According to DD-PBE0 on HSE06 geometries, Ti on Mg's site next to a vacancy of Mg in MgO in Fm-3m (charge +2, spin 1, about C2v symmetry, nucleus: Mg with 6 O at 2.06 to 2.13 Å, 2.13 Å from the atom with the most spin) (remark: HSE06, which gave the structure, may spread the hole too far) has a quadrupole coupling eQVzz/h of ²⁵Mg of -3.12 MHz and a net spin on the atom (in its Voronoi cell) of -0.008 electrons.

At the DFT-HSE06 level, the (Ge_Al + Mg_Al) complex in sapphire (alumina) (charge -1, spin 1/2, about C3 symmetry, nucleus: Mg with 6 O at 1.95 to 2.11 Å, part of the defect, 2.72 Å from the atom with the most spin) (remark: this charge is never the stable one) shows a quadrupole coupling eQVzz/h of ²⁵Mg of 5.47 MHz, a field-gradient asymmetry η of 0.00 and a net spin on the atom (in its Voronoi cell) of -0.001 electrons.